Relaxed structures from a DFT study of interstitial O near the interface of amorphous HfO2 on amorphous InGa3Zn2O8

They can include metastable forms and reference structures, such as a clean host or a free molecule. Learned potentials proposed many of the starting structures, and made any amorphous part.

A periodic cell (Ga30Hf40In10O161Zn20, charge +1, net moment 1 μB), relaxed in HSE06:
261
Lattice="11 0 0 0 11 0 0 0 25.96" pbc="T T T"
O 8.186 1.519 0.116
Ga 0.904 4.939 0.127
O 0.698 1.313 0.355
O 5.857 8.777 0.432
Ga 1.725 9.386 0.542
O 4.116 0.016 0.676
O 4.479 5.695 0.687
O 10.26 5.944 0.686
O 0.153 8.367 0.724
O 3.229 8.364 0.891
Zn 4.785 1.856 1.035
In 9.768 2.482 1.18
O 8.097 9.803 1.167
Zn 7.368 7.899 1.573
Zn 7.483 0.639 1.689
O 1.706 5.609 1.664
O 7.175 5.893 1.816
Ga 4.665 9.668 1.928
In 9.984 9.753 2.028
O 1.119 10.405 1.991
Ga 1.418 1.301 2.123
Zn 5.588 4.658 2.102
O 3.121 2.069 2.187
Ga 0.191 6.869 2.179
O 5.978 2.739 2.267
O 0.545 2.982 2.395
O 9.423 0.821 2.489
O 9.235 7.656 2.547
O 8.777 3.669 2.613
In 3.228 6.834 2.603
Zn 2.6 3.879 2.679
Ga 8.756 5.515 2.801
O 5.98 10.958 2.792
O 5.022 7.972 2.915
O 1.453 7.941 3.072
O 4.108 4.987 3.385
O 3.505 10.152 3.394
O 10.545 5.642 3.451
Zn 4.027 1.019 3.639
Zn 7.367 2.806 3.618
Ga 1.699 9.72 3.744
Ga 0.17 4.004 3.91
O 1.2 0.716 4.102
O 10.117 9.709 4.158
Ga 6.744 10.628 4.418
In 10.071 0.818 4.547
O 8.189 6.038 4.509
O 1.878 4.138 4.589
In 8.986 7.983 4.625
Ga 5.402 7.871 4.691
O 7.033 8.853 4.663
O 7.973 0.981 4.912
O 3.193 6.836 4.915
O 10.239 2.931 5.064
O 6.553 3.556 5.156
Ga 3.384 5.025 5.197
O 3.706 1.897 5.266
O 1.626 9.327 5.577
Ga 7.103 5.177 5.657
O 5.743 6.401 5.704
O 5.834 0.188 5.908
In 1.902 1.296 6.024
Zn 5.016 2.886 6.193
Ga 2.682 7.999 6.184
O 4.504 8.657 6.312
O 9.728 7.907 6.536
O 10.804 0.363 6.594
Zn 10.989 9.368 6.64
Ga 7.385 1.073 6.727
Ga 10.423 3.391 6.826
O 4.012 4.492 6.862
Ga 4.692 10.36 7.056
O 1.056 2.685 7.318
O 10.49 5.139 7.304
O 3.003 0.014 7.383
O 7.868 5.193 7.351
Zn 5.59 7.242 7.407
O 6.283 2.276 7.576
O 9.063 2.332 7.589
Ga 9.097 6.588 7.646
O 1.984 7.414 7.759
O 8.272 10.757 7.752
Ga 9.864 0.649 8.198
O 7.348 7.645 8.201
Zn 0.888 5.865 8.304
O 5.741 10.376 8.55
In 7.65 3.571 8.688
O 0.388 9.791 8.659
Ga 4.175 4.641 8.793
Ga 7.41 9.408 8.815
O 4.513 6.631 8.891
Ga 2.174 10.323 8.88
Zn 1.758 2.63 9.03
Zn 5.45 1.478 9.172
O 3.754 2.841 9.167
O 10.172 6.871 9.237
Ga 2.823 7.365 9.468
O 5.979 4.602 9.595
O 2.35 5.432 9.615
O 3.428 9.154 9.555
O 1.943 0.753 9.971
O 9.877 0.982 10.028
Ga 10.7 8.666 9.988
O 7.145 2.034 10.099
O 8.919 9.313 10.091
In 6.303 6.622 10.163
O 8.846 4.138 10.457
O 6.393 8.823 10.452
O 1.314 7.808 10.608
Ga 9.529 5.847 10.697
Ga 4.822 9.849 10.652
O 4.828 0.661 10.779
O 1.095 3.125 10.758
Ga 8.288 0.928 11.006
Zn 0.459 0.424 11.107
In 3.317 1.963 11.189
O 8.117 6.848 11.158
Ga 1.835 4.763 11.412
Zn 7.226 3.467 11.547
Ga 7.922 8.811 11.634
O 3.531 3.978 11.71
O 10.954 5.299 11.703
O 5.073 6.626 11.85
O 0.068 9.578 11.847
In 10.262 3.135 12.025
O 7.681 10.68 12.197
O 4.446 9.301 12.345
O 8.354 2.092 12.5
Ga 4.734 5.015 12.525
Ga 1.123 8.018 12.484
O 10.984 1.281 12.797
O 2.107 6.304 12.816
O 2.823 0.934 12.916
O 6.261 4.121 12.992
Zn 5.667 8.027 13.129
O 1.287 3.704 13.314
O 7.559 8.256 13.322
O 10.588 7.369 13.408
Zn 10.402 10.418 13.447
Zn 3.445 10.206 13.594
O 9.717 4.168 13.848
Hf 0.263 5.483 13.866
Hf 7.43 0.802 14.065
Hf 1.555 1.917 14.074
O 2.087 8.594 14.061
O 4.337 5.212 14.384
Zn 8.92 7.479 14.417
O 5.736 2.026 14.719
Hf 3.193 6.895 14.67
O 8.95 10.681 14.705
O 4.931 7.91 14.93
Hf 5.805 4.011 15.039
O 0.589 10.837 15.035
O 6.129 10.608 15.214
O 8.469 2.124 15.341
O 1.712 5.615 15.335
O 3.013 2.365 15.504
O 3.335 10.535 15.5
O 7.401 5.023 15.649
O 10.158 5.886 15.648
O 0.362 2.258 15.704
Hf 9.219 4.038 15.858
Hf 4.622 0.95 16.096
Hf 9.97 0.859 16.06
O 8.016 7.905 16.052
Hf 1.611 9.459 16.121
Hf 6.199 8.84 16.332
O 2.723 7.635 16.576
O 0.048 8.094 16.673
Hf 0.76 6.187 17.019
Hf 1.856 2.954 17.137
O 5.473 3.981 17.058
O 0.017 4.072 17.127
O 10.208 10.382 17.432
O 5.553 7.182 17.523
O 6.008 1.222 17.566
Hf 9.179 8.532 17.604
O 8.504 4.281 17.808
Hf 6.86 5.576 17.773
O 4.986 9.714 17.83
O 7.529 9.707 17.751
O 9.587 1.845 17.853
O 3.555 1.874 17.889
O 2.244 10.028 17.88
O 2.262 4.801 17.967
Hf 3.741 8.08 18.386
O 1.104 1.662 18.5
O 8.323 6.871 18.552
Hf 5.344 2.807 18.8
Hf 10.096 3.625 18.945
O 10.853 5.742 18.853
O 1.711 7.503 18.983
Hf 6.47 10.918 19.111
Hf 10.214 0.425 19.178
Hf 2.761 0.461 19.297
O 6.195 4.727 19.468
O 10.112 8.492 19.53
O 3.908 6.423 19.617
O 6.986 2.083 19.803
O 4.716 0.892 19.941
Hf 1.857 5.59 19.852
O 8.457 10.729 19.899
O 3.347 9.397 20.066
Hf 9.545 6.546 20.193
O 0.871 10.739 20.169
O 0.83 3.852 20.252
O 9.967 2.041 20.433
O 4.289 3.416 20.454
O 9.041 4.582 20.502
Hf 1.041 8.739 20.49
O 6.235 9.606 20.743
O 2.451 1.577 21.11
Hf 4.793 5.31 21.151
O 0.411 6.763 21.244
Hf 7.585 3.286 21.31
O 8.134 7.419 21.313
Hf 8.251 9.414 21.445
Hf 0.648 2.273 21.52
O 2.727 5.559 21.669
Hf 4.447 9.083 21.826
O 10.335 9.46 21.948
Hf 4.266 2.028 22.044
O 6.712 4.988 22.031
O 5.287 7.194 21.994
O 2.326 8.45 22.112
O 8.281 0.351 22.423
O 4.395 10.968 22.52
O 6.25 2.248 22.573
O 8.726 2.959 22.929
O 4.285 4.015 22.919
Hf 1.718 6.689 23.03
Hf 7.09 6.77 22.998
O 0.557 3.46 23.105
O 0.489 0.955 23.207
O 7.308 8.857 23.257
O 9.031 6.17 23.587
O 8.166 0.451 23.701
Hf 0.141 10.019 23.691
Hf 9.772 4.318 23.947
O 3.231 1.679 24.005
O 0.58 8.104 23.993
O 4.381 8.899 24.018
O 0.418 5.735 24.406
O 3.175 6.357 24.374
Hf 7.135 2.292 24.515
O 5.889 6.117 24.565
Hf 4.067 10.846 24.586
Hf 1.337 2.173 24.673
Hf 4.169 4.484 24.835
O 9.603 9.571 24.818
O 6.11 0.248 24.884
O 1.957 10.252 24.89
O 8.077 4.051 25.103
Hf 10.06 7.357 25.142
Hf 7.51 9.706 25.14
O 5.424 3.001 25.425
O 2.362 3.833 25.472
Hf 4.528 7.462 25.486
O 8.054 7.575 25.537
O 10.726 3.488 25.555
Zn 7.359 5.624 25.872

A periodic cell (Ga30Hf40In10O161Zn20), relaxed in HSE06:
261
Lattice="11 0 0 0 11 0 0 0 25.96" pbc="T T T"
O 6.302 8.318 0.013
O 8.187 1.442 0.056
Ga 0.862 4.844 0.207
O 0.634 1.358 0.45
Ga 1.808 9.345 0.58
O 4.494 5.753 0.727
O 4.218 10.982 0.692
O 0.558 8.019 0.834
O 3.454 8.449 0.908
O 10.263 5.829 0.974
Zn 4.704 1.864 1.084
In 9.796 2.436 1.164
O 7.679 9.961 1.308
O 7.203 5.772 1.611
O 1.814 5.489 1.704
Zn 7.281 0.832 1.762
Zn 7.059 7.897 1.786
In 9.753 9.801 1.856
O 1.026 10.341 1.965
Zn 5.683 4.573 2.053
Ga 4.483 9.755 2.108
Ga 1.394 1.269 2.189
O 6.192 2.609 2.17
O 3.13 2.007 2.268
Ga 0.506 6.753 2.291
O 8.991 7.77 2.336
In 3.458 6.755 2.44
O 9.342 0.836 2.507
O 0.587 3.021 2.453
Ga 8.887 5.589 2.513
O 8.895 3.708 2.577
Zn 2.607 3.837 2.736
O 5.223 8.053 2.86
O 5.754 0.03 3.004
O 1.717 7.829 3.164
O 4.225 4.912 3.375
O 3.332 10.13 3.5
Zn 7.523 2.878 3.629
O 10.565 5.797 3.579
Ga 1.492 9.628 3.745
Zn 4.032 0.964 3.769
Ga 0.155 4.079 3.933
O 10.275 9.609 3.989
O 1.154 0.721 4.103
O 8.121 6.042 4.248
In 10.069 0.772 4.528
In 9.027 7.925 4.489
Ga 6.733 10.623 4.487
O 1.889 4.302 4.596
Ga 5.421 7.854 4.719
O 7.076 8.861 4.698
O 3.483 6.912 4.887
O 8.009 0.938 4.955
O 10.242 2.952 5.059
O 6.59 3.554 5.114
Ga 3.465 5.069 5.17
O 3.659 1.943 5.317
Ga 7.206 5.184 5.551
O 1.595 9.286 5.599
O 5.888 6.424 5.734
O 5.849 0.227 5.98
In 1.881 1.219 6.045
Ga 2.758 8.025 6.139
Zn 5.045 2.901 6.188
O 9.718 7.875 6.442
O 4.568 8.684 6.352
O 10.788 0.304 6.565
Zn 10.996 9.296 6.695
Ga 7.429 1.091 6.77
Ga 10.436 3.389 6.825
O 4.064 4.534 6.844
Ga 4.73 10.367 7.123
O 1.029 2.61 7.336
O 10.539 5.132 7.309
O 7.952 5.178 7.261
Zn 5.659 7.231 7.426
O 3.015 10.982 7.395
O 6.309 2.314 7.576
O 9.073 2.315 7.578
Ga 9.118 6.605 7.625
O 2.048 7.42 7.716
O 8.294 10.751 7.786
Ga 9.898 0.638 8.199
O 7.406 7.639 8.231
Zn 0.926 5.891 8.287
O 5.776 10.392 8.613
In 7.681 3.607 8.673
O 0.405 9.801 8.664
Ga 4.205 4.673 8.778
O 4.546 6.658 8.898
Ga 7.444 9.406 8.855
Ga 2.195 10.328 8.914
Zn 1.783 2.657 9.026
Zn 5.473 1.534 9.186
O 3.773 2.877 9.154
O 10.198 6.901 9.208
Ga 2.853 7.387 9.454
O 6.013 4.638 9.559
O 2.375 5.461 9.601
O 3.458 9.174 9.589
O 1.961 0.779 9.971
O 9.899 0.99 10.025
Ga 10.723 8.693 10.018
O 7.176 2.063 10.087
O 8.947 9.32 10.124
In 6.322 6.638 10.2
O 8.864 4.168 10.434
O 6.425 8.827 10.476
O 1.341 7.833 10.598
Ga 9.555 5.874 10.674
Ga 4.87 9.886 10.675
O 4.836 0.705 10.777
O 1.113 3.152 10.752
Ga 8.306 0.945 11.006
Zn 0.484 0.466 11.125
In 3.326 1.998 11.201
O 8.146 6.859 11.168
Ga 1.839 4.801 11.41
Zn 7.242 3.487 11.558
O 3.534 4.02 11.691
O 10.98 5.342 11.68
Ga 7.95 8.815 11.673
O 0.103 9.616 11.837
O 5.089 6.677 11.873
In 10.278 3.162 12.023
O 7.678 10.696 12.19
O 4.534 9.38 12.389
O 8.368 2.111 12.486
Ga 4.719 5.063 12.53
Ga 1.149 8.05 12.486
O 10.992 1.311 12.805
O 2.116 6.338 12.82
O 2.82 0.955 12.913
O 6.216 4.115 12.969
Zn 5.702 8.062 13.193
O 1.282 3.745 13.315
O 10.602 7.43 13.391
O 7.606 8.252 13.358
Zn 10.403 10.426 13.453
Zn 3.47 10.238 13.627
O 9.707 4.228 13.786
Hf 0.255 5.546 13.859
Hf 7.412 0.811 14.074
Hf 1.569 1.961 14.078
O 2.115 8.637 14.052
O 4.299 5.257 14.373
Zn 8.925 7.473 14.523
O 5.728 2.031 14.705
Hf 3.183 6.943 14.707
O 8.935 10.7 14.694
Hf 5.734 4.023 15.04
O 4.921 7.961 14.967
O 0.56 10.822 15.036
O 8.467 2.154 15.293
O 6.137 10.638 15.29
O 1.66 5.696 15.359
O 3.034 2.459 15.474
O 3.324 10.598 15.524
O 7.316 5.077 15.576
O 10.067 5.975 15.592
O 0.399 2.233 15.715
Hf 9.129 4.107 15.779
Hf 9.948 0.875 16.063
Hf 4.602 1.016 16.117
O 7.955 7.936 16.14
Hf 1.581 9.479 16.141
Hf 6.163 8.875 16.436
O 2.705 7.695 16.593
O 0.003 8.132 16.695
O 5.409 3.925 17.021
O 10.952 4.147 17.022
Hf 1.824 3.021 17.111
Hf 0.683 6.229 17.074
O 10.099 10.397 17.448
O 5.476 7.182 17.529
O 5.91 1.208 17.658
O 8.428 4.283 17.682
Hf 9.132 8.513 17.727
O 9.51 1.851 17.807
Hf 6.833 5.624 17.795
O 3.474 1.902 17.87
O 7.484 9.713 17.913
O 2.183 10.12 17.871
O 2.165 4.841 18.006
O 4.96 9.694 17.969
Hf 3.679 8.081 18.44
O 1.028 1.804 18.491
O 8.223 6.863 18.652
Hf 5.234 2.857 18.825
Hf 10.044 3.671 18.854
O 10.751 5.78 18.889
O 1.655 7.51 18.974
Hf 10.043 0.431 19.199
Hf 6.378 10.924 19.225
Hf 2.577 0.547 19.289
O 6.01 4.785 19.396
O 10.135 8.435 19.528
O 3.836 6.465 19.667
O 6.852 2.127 19.863
Hf 1.776 5.617 19.919
O 4.518 0.975 20.03
O 3.23 9.404 20.103
O 0.741 10.747 20.069
O 8.348 10.8 20.104
O 8.818 4.568 20.199
O 9.816 2.102 20.309
O 4.065 3.482 20.395
O 0.659 3.938 20.353
Hf 9.453 6.539 20.412
Hf 0.971 8.773 20.501
O 6.115 9.779 20.951
O 2.158 1.63 21.17
Hf 4.752 5.324 21.153
Hf 7.723 3.259 21.282
O 0.424 6.806 21.254
O 8.048 7.747 21.297
Hf 0.316 2.446 21.667
O 2.672 5.626 21.739
Hf 8.097 9.675 21.825
Hf 3.96 1.996 21.927
O 6.676 4.923 21.924
Hf 4.359 9.056 21.865
O 10.282 9.532 21.929
O 5.284 7.187 22
O 2.266 8.469 22.176
O 9.175 5.829 22.435
O 9.375 3.056 22.505
O 4.212 10.989 22.542
O 7.258 1.498 22.583
O 6.088 2.367 22.586
O 4.221 3.924 22.881
Hf 7.252 6.674 22.906
Hf 1.633 6.78 23.059
O 0.733 3.602 23.239
O 0.356 1.002 23.311
O 7.163 8.691 23.481
O 8.71 10.663 23.589
Hf 9.78 4.471 23.806
Hf 10.684 10.148 23.759
O 3.143 1.699 24.05
O 0.295 8.195 23.966
O 4.265 8.923 24.023
O 5.784 5.928 24.449
O 3.108 6.341 24.393
Hf 6.965 2.135 24.606
O 7.981 3.896 24.639
O 0.352 5.826 24.557
Hf 3.891 10.844 24.579
Hf 1.279 2.197 24.713
O 8.499 6.564 24.725
O 6.054 0.242 24.797
Hf 4.101 4.481 24.754
O 1.894 10.283 24.975
Hf 7.493 9.856 25.16
Hf 4.637 7.427 25.343
Hf 10.193 7.364 25.428
O 5.339 3.002 25.501
O 10.63 3.517 25.544
O 2.345 3.816 25.556
O 9.616 9.396 25.578
Zn 7.252 5.39 25.706

A periodic cell (Ga30Hf40In10O161Zn20), relaxed in HSE06:
261
Lattice="11 0 0 0 11 0 0 0 25.96" pbc="T T T"
O 6.311 8.416 0.052
Ga 0.876 4.892 0.197
O 0.618 1.33 0.372
Ga 1.827 9.33 0.58
O 4.303 0 0.669
O 4.516 5.765 0.744
O 0.634 7.961 0.772
O 3.482 8.474 0.921
Zn 4.755 1.909 0.991
O 10.274 5.856 0.967
In 9.71 2.459 1.091
O 7.709 9.97 1.38
Zn 7.273 0.871 1.746
O 1.833 5.5 1.708
O 7.189 5.874 1.73
Zn 7.094 7.969 1.821
In 9.775 9.846 1.879
O 1.009 10.346 1.937
Ga 1.378 1.293 2.127
Zn 5.71 4.594 2.117
Ga 4.51 9.784 2.1
O 3.133 2.026 2.174
O 6.204 2.632 2.162
Ga 0.506 6.77 2.284
O 0.568 3.015 2.398
O 9.067 7.796 2.365
O 9.341 0.894 2.489
In 3.46 6.777 2.465
O 8.885 3.736 2.556
Ga 8.902 5.618 2.555
Zn 2.616 3.84 2.701
O 5.217 8.085 2.878
O 5.764 0.064 3.002
O 1.704 7.87 3.149
O 4.22 4.916 3.376
O 3.329 10.183 3.458
Zn 7.553 2.882 3.643
O 10.595 5.785 3.569
Zn 4.035 1.023 3.7
Ga 1.505 9.676 3.735
Ga 0.159 4.059 3.892
O 10.276 9.67 4.01
O 1.166 0.757 4.069
O 8.182 6.067 4.31
In 10.082 0.816 4.519
In 9.045 7.971 4.509
Ga 6.742 10.664 4.483
O 1.891 4.251 4.569
Ga 5.445 7.892 4.72
O 7.094 8.899 4.685
O 8.018 0.981 4.949
O 3.453 6.897 4.876
O 10.223 2.973 5.041
O 6.596 3.589 5.101
Ga 3.445 5.056 5.156
O 3.69 1.97 5.277
Ga 7.213 5.21 5.571
O 1.603 9.317 5.581
O 5.894 6.456 5.725
O 5.871 0.251 5.986
In 1.901 1.282 6.011
Ga 2.743 8.032 6.11
Zn 5.067 2.916 6.181
O 4.555 8.708 6.317
O 9.723 7.913 6.46
O 10.807 0.351 6.559
Zn 0.004 9.339 6.676
Ga 7.461 1.117 6.775
Ga 10.42 3.411 6.81
O 4.069 4.546 6.822
Ga 4.721 10.391 7.098
O 1.04 2.673 7.297
O 7.939 5.19 7.287
O 10.52 5.158 7.286
O 3.013 0.028 7.37
Zn 5.636 7.256 7.417
O 6.326 2.33 7.58
O 9.084 2.33 7.599
Ga 9.111 6.623 7.621
O 2.018 7.449 7.687
O 8.313 10.774 7.795
Ga 9.93 0.639 8.219
O 7.395 7.655 8.216
Zn 0.898 5.92 8.268
O 5.777 10.384 8.584
In 7.677 3.62 8.717
Ga 4.191 4.699 8.75
O 0.374 9.844 8.653
Ga 7.441 9.419 8.842
O 4.521 6.689 8.884
Ga 2.174 10.377 8.883
Zn 1.732 2.693 9.013
O 3.741 2.908 9.112
Zn 5.519 1.516 9.166
O 10.178 6.916 9.213
Ga 2.824 7.421 9.418
O 5.981 4.657 9.517
O 3.433 9.206 9.535
O 2.345 5.496 9.571
O 1.934 0.818 9.947
Ga 10.7 8.725 10.012
O 9.929 1.004 10.053
O 7.177 2.077 10.13
O 8.921 9.354 10.125
In 6.33 6.636 10.161
O 8.803 4.19 10.487
O 6.399 8.824 10.462
O 1.327 7.872 10.579
Ga 4.848 9.887 10.631
O 4.817 0.701 10.716
O 1.09 3.192 10.748
Ga 9.532 5.88 10.684
Ga 8.32 0.934 10.995
In 3.357 2.069 11.108
Zn 0.529 0.496 11.189
O 8.138 6.894 11.165
Ga 1.824 4.863 11.374
Zn 7.296 3.473 11.69
O 3.499 4.072 11.671
O 10.966 5.365 11.671
Ga 7.913 8.832 11.671
O 0.076 9.637 11.827
O 5.176 6.586 11.874
In 10.358 3.108 12.101
O 7.624 10.712 12.174
O 4.463 9.35 12.332
O 8.457 2.062 12.508
Ga 4.774 4.989 12.547
Ga 1.129 8.083 12.473
O 2.908 1.073 12.828
O 2.069 6.361 12.788
O 0.129 1.276 12.936
O 6.064 3.809 13.07
Zn 5.66 8.039 13.12
O 1.204 3.75 13.351
O 10.588 7.463 13.386
O 7.564 8.271 13.362
Zn 3.396 10.289 13.511
Zn 10.372 10.438 13.461
O 9.596 4.264 13.732
Hf 0.176 5.546 13.83
O 2.128 8.667 14.017
Hf 7.413 0.838 14.061
Hf 1.809 2.04 14.146
O 4.241 5.263 14.325
Zn 8.972 7.607 14.504
Hf 3.104 6.906 14.642
O 8.857 10.713 14.693
O 5.723 1.841 14.937
O 4.883 7.859 14.883
Hf 5.327 3.793 15.19
O 0.258 10.477 15.179
O 6.168 10.451 15.199
O 8.549 2.143 15.313
O 1.579 5.702 15.306
O 2.98 10.986 15.29
O 3.166 2.953 15.426
O 7.055 4.889 15.633
O 9.986 5.967 15.567
Hf 8.926 4.152 15.702
O 0.684 1.926 15.825
Hf 9.958 0.822 16.096
O 8.026 7.906 16.148
Hf 1.603 9.479 16.16
Hf 4.718 0.501 16.256
Hf 6.144 8.676 16.282
O 2.623 7.625 16.576
O 10.949 8.127 16.836
O 10.942 4.068 16.923
Hf 0.575 6.211 17.006
Hf 1.888 3.09 17.107
O 5.33 3.906 17.201
O 4.541 9.619 17.156
O 5.47 7.065 17.498
O 9.774 10.398 17.555
O 8.461 4.263 17.679
O 5.934 0.999 17.798
O 3.493 1.867 17.822
Hf 6.8 5.461 17.848
Hf 8.996 8.488 17.831
O 1.996 10.376 17.816
O 9.603 1.84 17.882
O 2.112 4.92 17.981
O 7.175 9.48 18.083
Hf 3.735 7.898 18.351
O 1.066 2.021 18.664
O 8.16 6.772 18.718
Hf 10.135 3.635 18.835
Hf 5.263 2.716 18.88
O 10.749 5.78 18.872
O 1.736 7.615 19.113
Hf 10.067 0.436 19.269
Hf 2.567 0.689 19.28
O 6.165 4.594 19.536
Hf 6.455 10.885 19.475
O 3.858 6.301 19.613
O 10.061 8.38 19.608
O 4.877 9.137 19.69
O 6.929 1.99 19.892
Hf 1.76 5.674 19.914
O 3.49 9.52 19.918
O 4.562 0.934 20.043
O 0.798 10.736 20.103
O 8.875 4.459 20.212
O 8.432 10.714 20.156
O 0.685 3.993 20.384
Hf 9.41 6.437 20.432
O 9.87 2.07 20.477
O 4.16 3.417 20.46
Hf 0.79 8.748 20.588
O 2.291 1.659 21.177
Hf 4.723 5.288 21.217
Hf 7.588 3.299 21.276
O 0.367 6.78 21.312
O 8.082 7.703 21.364
O 6.32 10.04 21.427
Hf 0.513 2.391 21.576
O 2.662 5.637 21.739
Hf 4.465 9.062 21.892
Hf 4.163 2.003 22.04
O 6.608 4.905 22.04
O 5.333 7.188 22.023
O 2.348 8.456 22.034
O 10.374 9.543 22.018
Hf 8.222 9.633 21.964
O 9.097 5.657 22.423
O 6.173 2.178 22.535
O 4.088 10.964 22.535
O 4.191 3.992 22.921
O 8.652 2.863 22.959
Hf 7.275 6.662 22.958
Hf 1.674 6.807 23.076
O 0.442 3.531 23.19
O 0.457 0.989 23.276
O 7.43 8.637 23.647
O 8.77 10.788 23.611
Hf 9.617 4.423 23.932
Hf 10.769 10.202 23.858
O 0.359 8.223 23.973
O 4.363 8.931 24.011
O 3.172 1.728 24.088
Hf 7.088 2.192 24.402
O 3.145 6.4 24.4
O 0.348 5.819 24.518
O 5.834 5.974 24.506
Hf 3.928 10.863 24.57
O 6.079 0.29 24.667
Hf 1.27 2.243 24.695
O 8.581 6.388 24.717
Hf 4.151 4.508 24.805
O 1.925 10.256 24.97
O 8.05 3.849 25.161
Hf 7.544 10 25.227
O 5.419 3.018 25.408
Hf 10.219 7.366 25.404
Hf 4.682 7.469 25.384
O 2.344 3.869 25.498
O 10.683 3.53 25.571
O 9.672 9.413 25.605
Zn 7.23 5.44 25.84
O 8.175 1.241 25.916
